Computed values

1. Tm2Au5 (space group C2/m): DFT (PBE) (remark: 4f moments left out) magnetic moment per atom 0.00 μ_B/atom
2. Li2BeGeO4 (space group C2221): r²SCAN+rVV10 magnetic moment per atom 0.00 μ_B/atom
3. monoclinic Na2AcBiO4 (space group C2, #5): DFT (r2SCAN) magnetic moment per atom 0.00 μ_B/atom
4. Ag3NbSe4 (space group P-43m): DFT (PBE) magnetic moment per atom 0.00 μ_B/atom
5. monoclinic LuPaO4 (space group C2/m, #12): DFT (r2SCAN) magnetic moment per atom 0.00 μ_B/atom
6. Fe2Co2Rh (space group R-3m): DFT (r2SCAN) magnetic moment per atom 2.14 μ_B/atom
7. Rh3Te (space group P63/mmc): DFT (PBE) magnetic moment per atom 0.00 μ_B/atom
8. monoclinic Ni2Zr3Ta2O13 (space group Cm, #8): DFT (PBE) magnetic moment per atom 0.05 μ_B/atom